- Hg2S2TeZn in Cm, neutral Hg antisite on the Te site (HgTe), 30-atom cell: DFT-PBE calculated maximum gap around the Fermi energy 0.416 eV, calculated E_gap (HOMO-LUMO) 0.088 eV
- GaN3Sc2 in P-3m1, neutral O interstitial (O_i), 24-atom cell: DFT-HSE06 calculated maximum gap around the Fermi energy 2.372 eV, calculated E_gap (HOMO-LUMO) 2.372 eV